DFT results

RPBE//rev-vdW-DF2 predicts that the reaction Ir(C2H4)2Cp(g) + 5/2 CH3OH(g) → Ir(s) + 9/2 C2H4(g) + 5/2 HCHO(g) (remark: this method missed its lab check, putting depositions too far uphill) has an electronic reaction energy of 1.93 eV, a reaction free energy with each gas at 1 bar (200 °C) of -1.18 eV, a reaction free energy with each gas at 1 bar (300 °C) of -1.73 eV and a reaction free energy with each gas at 1 bar (400 °C) of -2.28 eV. RPBE//rev-vdW-DF2 gives the reaction CoH(PF3)4(g) + (CH3)3CNH2(g) → Co(s) + 4 PF3(g) + 1/4 C2H4(g) + HCN(g) + 5/2 CH4(g) (remark: this method missed its lab check, putting depositions too far uphill) an electronic reaction energy of 1.91 eV, a reaction free energy with each gas at 1 bar (200 °C) of -2.84 eV, a reaction free energy with each gas at 1 bar (300 °C) of -3.73 eV and a reaction free energy with each gas at 1 bar (400 °C) of -4.60 eV. RPBE//rev-vdW-DF2 gives the reaction MoO2Cl2(g) + 5 N2H4(g) → MoN(s) + 7 H2(g) + 9/2 N2(g) + 2 HCl(g) + 2 H2O(g) (remark: this method missed its lab check, putting depositions too far uphill) an electronic reaction energy of -1.71 eV, a reaction free energy with each gas at 1 bar (200 °C) of -9.41 eV, a reaction free energy with each gas at 1 bar (300 °C) of -10.59 eV and a reaction free energy with each gas at 1 bar (400 °C) of -11.80 eV. r2SCAN+rVV10//rev-vdW-DF2 gives the reaction CoCp2(g) + 2 SiH3N(CH3)2(g) → CoSi2(s) + 2 CH3NCH2(g) + 5 C2H2(g) + 4 H2(g) (remark: this method missed its lab check, putting depositions too far uphill) an electronic reaction energy of 12.40 eV, a reaction free energy with each gas at 1 bar (200 °C) of 6.06 eV, a reaction free energy with each gas at 1 bar (300 °C) of 4.92 eV and a reaction free energy with each gas at 1 bar (400 °C) of 3.77 eV.